crystal  space group  case  functional  remark  theoretical energy gap [eV]
Rb2LiCoCl6  P-3m1, trigonal  -  HSE06  -  3.50
(100)-oriented ordered Hf0.5Ti0.5C surface  Pmmn, orthorhombic  9.5 Å slab  HISS+SOC  -  0.00
Cs2RbScF6  -  (110)-oriented slab, film thickness ~13 Å, plane indexed on the ordered lattice, Br replacing the outermost F atoms  PBEsol  -  2.30
Sc2O  P-3m1  -  LDA  -  0.00
(11-20)-oriented ordered Rb0.5K1.5NaAs surface  P3m1, trigonal  10.6 Å slab  r²SCAN+rVV10  -  0.42
(11-20)-oriented IrRhZn4Si2 surface  P-6m2, hexagonal  4.0 Å slab  PBEsol  -  0.00
BaCa6  R-3, rhombohedral  -  AM05  -  0.00
calcium metaniobate (CaNb2O6)  C2/m, monoclinic  (010) slab, 7.6 Å slab  HSE06  -  5.29
(100)-oriented Mo3Al8 surface  C2/m, monoclinic  9.0 Å slab  HSE06  -  0.00
(010)-oriented Y6GaTe5 surface  C2/m, monoclinic  19.2 Å slab  MS1  -  0.00
BaAg2SnS3Te  P1  -  mBEEF  -  0.81
InGa2BAs4  R3m  (11-20) surface, 7.8 Å film  HSE06  -  1.40
ordered GaSe0.5S0.5  Pm, monoclinic  nanosheet, 1 ML  r²SCAN+D3(BJ)  -  2.69
LiBaBiCl6  P312, trigonal  -  DD-r²SCANH  -  6.15
YCuSTe  P21/c  (010) surface, 7.4 Å film  PBEsol  -  0.76
(0001)-oriented TiMo4 surface  R-3m, rhombohedral  18.1 Å slab  optB86b-vdW  -  0.00
(010)-oriented CuMnBiSe3 surface  P21/m, monoclinic  7.8 Å slab  HISS  not the ground state  1.94
osmium ditelluride (OsTe2)  -  (010)-oriented slab, roughly 13 Å in thickness, outermost Te sites occupied by S  HSE12+SOC  -  0.00
Mg3Y3LuCo2  Pm, monoclinic  -  AM05  -  0.00
(010)-oriented Y6RhZn5 surface  Cmmm, orthorhombic  7.4 Å slab  HSE06  -  0.00
TiPtNiZn  I-4m2  (100) surface, 3.8 Å film  WC  -  0.00
ordered Ta0.25Nb0.75Zn3  P-6m2, hexagonal  -  r²SCAN  -  0.00
FePt4Pd  P4/mmm, tetragonal  -  PBEsol+DMFT  -  0.00
Ag3In  I4/mmm  (100) surface, 6.2 Å film  HSE06  -  0.00